{"formula": "Nd5Er9Pt6", "sg": "Cm", "case": "interstitial H", "xc": "r2SCAN", "remark": "4f moments left out", "H binding energy (one added atom) [eV]": 1.02, "ΔV_rel(H_i) [Å^3]": 2.2, "change in total magnetization of the cell upon insertion of one H atom [μB]": -1.34}
{"formula": "CoNiSi₂", "sg": "P2₁, no. 4", "case": "(100)-oriented surface, spin polarisation off", "xc": "r2SCAN", "work function φ [eV]": 4.8}